DFT-r2SCAN run on MgRh2In in #225, non-spin-polarized finished: atomic volume = 15.6 A^3/atom
DFT-r2SCAN run on ordered Sr0.75Ca0.25HfO3 (010) in #6 finished: E_surf = 1.34 J m-2
r2SCAN+D4 run on Pt3VC32S16F48 in P-1 (remark: the magnetic order is undecided) finished: largest site-resolved magnetic moment = 1.23 μB, saturation magnetisation μ_0M_s = 0.01 T
DFT-r2SCAN run on Ti6ZnGa in Pm-3, (110) surface finished: E_surf = 2.15 J m-2
r2SCAN0 run on Pd8Pt7WF48 in #148 finished: atomic volume = 13.2 A^3/atom
DFT-r2SCAN run on NiPtAl2 in P4/mmm, (103) surface, no spin finished: workfunction = 4.59 eV
r2SCAN+rVV10 run on ordered CuGaTe0.5Se1.5 (001) in #5 finished: E_surf = 0.58 J m-2
DFT-r2SCAN run on Ta4GaB (211) in #125 finished: workfunction = 4.56 eV
r2SCAN+rVV10 run on La4In2O in #139 finished: bulk modulus B0 = 58 GPa
PBE0 run on Zn7Hf8SbF48 in #2 (remark: the magnetic order is undecided) finished: magnetization M = 0.02 μB per atom
r2SCAN+rVV10 run on InAsS4 in #82, neutral In-site vacancy finished: ΔM_tot per vacancy = 1 μB
DFT-r2SCAN run on TiSnO4 in P-421m, neutral Sn vacancy, Sn-rich finished: energy of formation = 9.72 eV
DFT-r2SCAN run on kotoite (Mg3(BO3)2) finished: formation energy from the elements = -2.88 eV per atom
DFT-r2SCAN run on LiCa2Pd3 in #166 finished: formation energy from the elements = -0.64 eV per atom
DFT-r2SCAN run on La4MgTi3O12 in P-1 finished: magnetization M = 0.10 μB per atom
DFT-HSE06 run on ordered Ba0.5Ca0.5Te2 in #97 finished: calculated band gap = 0.92 eV